SiH4 adsorbed on α-quartz SiO2(10-10) with 7.6 vicinal silanols per nm², associative (non-dissociative) adsorption at 0.76 nm⁻² by rev-vdW-DF2//r²SCAN+rVV10 (remark: the same calculation in r2SCAN+rVV10 missed its lab check) -> binding energy to the surface (negative if bound) -0.18 eV
AsH3 adsorption on Si0.5Ge0.5(100), each dimer OH-terminated at Si and H-terminated at Ge, in an alternating (zigzag) arrangement along the row, associative (non-dissociative) adsorption at 0.82 nm⁻² by RPBE-D3//r²SCAN+rVV10 (remark: not checked against measurements; one random arrangement of the alloy) -> binding energy to the surface (negative if bound) -0.26 eV